{"compound": "ZnIn2Bi", "space_group": "No. 123", "method": "r2SCAN+rVV10", "bare intraband plasma frequency ħω_p [eV]": 8.80, "minimum unscreened ħω_p over polarizations [eV]": 7.38, "position of the lowest plasmon resonance [eV]": 11.46, "Q_LSP (−ε′/ε″) at 633 nm": 1.9, "percentage of solar radiation absorbed by an opaque slab [%]": 14, "luminous transmittance of a 10 nm thick film [%]": 12}
{"compound": "Hf3Re2Tl", "space_group": "No. 123", "method": "DFT-r2SCAN", "E_form [eV atom⁻¹]": -0.3}
{"compound": "Cs2NpI4Cl2", "space_group": "No. 12", "method": "r2SCAN+rVV10", "Np-projected spin moment magnitude from a calculation with spin-orbit coupling [μB]": 2.77}
{"compound": "CdZn2F6", "space_group": "No. 12", "method": "r2SCAN shifted to the HSE06 gap", "direct absorption edge (α = 1 μm⁻¹) [eV]": 6.63, "theoretical offset of the absorption onset above the band gap [eV]": 1.12, "direct absorption edge (α = 10 μm⁻¹) [eV]": 7.34, "direct absorption coefficient at 589 nm [per μm]": 0.00, "ideal solar cell efficiency for a 0.5 μm thick absorber with direct absorption only [%]": 0.0}
{"compound": "NiPt2Ag", "space_group": "No. 160", "method": "DFT-r2SCAN", "Fermi-level DOS projected onto Ni 3d orbitals (per eV per Ni atom)": 0.92, "Fermi-level DOS projected onto Pt 5d orbitals (per eV per Pt atom)": 0.65, "Fermi-level DOS projected onto Ag 4d orbitals (per eV per Ag atom)": 0.066}
{"compound": "HfTa2Rh5", "space_group": "No. 55", "method": "DFT-r2SCAN", "L*": 79, "a* value": 2, "b* value": 0.00, "C*ab": 2}
{"compound": "Sc4Ag3Au", "space_group": "P4/mmm", "method": "DFT-r2SCAN", "average partial charge on scandium by Bader partitioning [e]": 1.58, "average partial charge on silver by Bader partitioning [e]": -1.51, "average partial charge on gold by Bader partitioning [e]": -1.79}
{"compound": "CsPbRhCl6", "space_group": "No. 149", "method": "DFT-HSE06", "theoretical direct gap Eg^dir [eV]": 3.05, "theoretical energy gap including spin-orbit interaction [eV]": 2.95, "theoretical lowest direct energy gap with spin–orbit effects [eV]": 2.96}
{"compound": "Ca2NiTeO6", "space_group": "No. 14", "method": "r2SCAN+U", "Néel temperature TN [K]": 6.3, "mean-field estimate of the ordering temperature [K]": 13, "θCW [K]": -28, "energy span of the magnon dispersion [meV]": 5.7, "maximum spin-wave velocity [km s⁻¹]": 3.4}
{"compound": "C2H2BF3IN", "space_group": "P21/c", "method": "r2SCAN+rVV10", "energy separation between the two highest valence bands [eV]": 0.00}
{"compound": "ZrTaMn2", "space_group": "No. 123", "method": "DFT-r2SCAN", "ε″ (interband, 0.5 eV)": 34, "ε″ (interband, 0.75 eV)": 19, "ε″ (interband, 1 eV)": 12, "ε″ (interband, 1.25 eV)": 14, "ε″ (interband, 1.5 eV)": 19, "ε″ (interband, 2 eV)": 27}
{"compound": "Sc3Ir7P4", "space_group": "No. 12", "method": "DFT-r2SCAN", "theoretical electronic band gap [eV]": 0.0}
{"compound": "Sr2CaPd4Ga3", "space_group": "No. 115", "method": "DFT-r2SCAN", "average partial charge on strontium by Bader partitioning [e]": 1.40, "average partial charge on calcium by Bader partitioning [e]": 1.29, "average partial charge on palladium by Bader partitioning [e]": -1.01, "average partial charge on gallium by Bader partitioning [e]": -0.01}
{"compound": "CaY2Ag3", "space_group": "No. 123", "method": "DFT-r2SCAN", "Y–Ag nearest-neighbor distance [Å]": 3.08, "Ca–Ag nearest-neighbor distance [Å]": 3.25}
{"compound": "Li3PtO4", "space_group": "No. 13", "method": "DFT-HSE06", "theoretical direct gap Eg^dir [eV]": 1.08}
{"compound": "Ru2AlGe", "space_group": "No. 123", "method": "DFT-r2SCAN", "ruthenium 4d occupation number per atom": 7.6, "Ru 4d-band center vs. EF (occupied states) [eV]": -2.39, "aluminum 3p occupation number per atom": 1.9, "Al 3p-band center vs. EF (occupied states) [eV]": -4.20, "germanium 4s occupation number per atom": 1.2, "Ge 4s-band center vs. EF (occupied states) [eV]": -10.03}
{"compound": "HfTiPd2Cu2In2", "space_group": "P-4m2", "method": "DFT-r2SCAN", "density of states at the Fermi energy [per eV per atom]": 0.42}
{"compound": "Rb3Sr(BO3)2", "space_group": "P-3m1", "method": "DFT-r2SCAN", "ε″ (interband, 0.5 eV)": 0.00, "ε″ (interband, 0.75 eV)": 0.01, "ε″ (interband, 1 eV)": 2.2, "ε″ (interband, 1.25 eV)": 1.5, "ε″ (interband, 1.5 eV)": 0.98, "ε″ (interband, 2 eV)": 0.00}
{"compound": "Na4CaH6", "space_group": "Cmcm", "method": "DFT-r2SCAN", "energy separation between the two highest valence bands [eV]": 0.00}
{"compound": "Cr2MnFe", "space_group": "No. 47", "method": "DFT-r2SCAN", "bare intraband plasma frequency ħω_p [eV]": 3.12, "minimum unscreened ħω_p over polarizations [eV]": 2.10, "position of the lowest plasmon resonance [eV]": 11.68, "percentage of solar radiation absorbed by an opaque slab [%]": 47, "luminous transmittance of a 10 nm thick film [%]": 16, "energy width ΔE of the hyperbolic window [eV]": 0.00}
{"compound": "Na2InNpCl6", "space_group": "R3", "method": "r2SCAN+U", "indium 5s occupation number per atom": 1.9, "occupied In 5s band center relative to the valence band maximum [eV]": -2.41, "indium 5p occupation number per atom": 0.7, "neptunium 6d occupation number per atom": 1.6, "neptunium 5f occupation number per atom": 4.2, "occupied Np 5f band center relative to the valence band maximum [eV]": -0.28}
{"compound": "LaRhAu2", "space_group": "No. 123", "method": "DFT-r2SCAN", "E_form [eV atom⁻¹]": -0.6}
{"compound": "Li7NpO6", "space_group": "No. 146", "method": "r2SCAN+U", "Li–O nearest-neighbor distance [Å]": 1.86, "Np–O nearest-neighbor distance [Å]": 2.13}
{"compound": "NiAuSb4", "space_group": "No. 14", "method": "DFT-r2SCAN", "volume [Å3/atom]": 23}
{"compound": "ordered Mg0.5Zn0.5Zr3", "space_group": "No. 200", "method": "DFT-r2SCAN", "magnesium electric field gradient (Vzz) [×10²¹ V/m²]": 0.00, "zirconium electric field gradient (Vzz) [×10²¹ V/m²]": 12.7, "asymmetry parameter of the electric field gradient at Zr": 0.01, "unsigned quadrupole coupling constant (QCC) of Zr [MHz]": 53.9, "highest nuclear quadrupole resonance frequency of zirconium [MHz]": 16.2, "zinc electric field gradient (Vzz) [×10²¹ V/m²]": 0.00}
{"compound": "Li3HoBi2S6", "space_group": "No. 12", "method": "DFT-r2SCAN", "effective mass of electrons [m_0]": 0.51}
{"compound": "cubic Rb2TiF6", "space_group": "Fm-3m", "method": "DFT-r2SCAN", "volume [Å3/atom]": 18}
{"compound": "SrPt5Si3", "space_group": "No. 63", "method": "DFT-HSE06", "theoretical electronic band gap [eV]": 0.0}
{"compound": "Cu3Au", "space_group": "No. 194", "method": "DFT-r2SCAN", "average partial charge on copper by Bader partitioning [e]": 0.19, "average partial charge on gold by Bader partitioning [e]": -0.58}
{"compound": "Ba2CrPuO6", "space_group": "No. 225", "method": "r2SCAN+U shifted to the HSE06 gap", "long-wavelength index of refraction": 2.17, "clamped-ion dielectric permittivity ε(∞)": 4.73, "refractive index at 589 nm": 2.25, "direct absorption edge (α = 1 μm⁻¹) [eV]": 3.45, "theoretical offset of the absorption onset above the band gap [eV]": 1.01, "direct absorption edge (α = 10 μm⁻¹) [eV]": 3.85}
{"compound": "Cs3SrPb2Cl9", "space_group": "No. 164", "method": "r2SCAN+rVV10 shifted to the HSE06 gap", "direct absorption edge (α = 1 μm⁻¹) [eV]": 4.27, "theoretical offset of the absorption onset above the band gap [eV]": 0.09, "direct absorption edge (α = 10 μm⁻¹) [eV]": 4.55, "direct absorption coefficient at 589 nm [per μm]": 0.00, "ideal solar cell efficiency for a 0.5 μm thick absorber with direct absorption only [%]": 0.0}
{"compound": "AgBi4Te7", "space_group": "No. 164", "method": "r2SCAN+rVV10", "abs. cross section per particle volume (small sphere in water, 400–700 nm) [μm²/μm³]": 6.6, "abs. cross section per particle volume (small sphere in water, 700–1350 nm) [μm²/μm³]": 1.5}